Calculated properties

formula, functional, exchange-reaction energy with a surface atom [eV]
individual Ni atom on the (110) surface of Rh, PBEsol, 0.290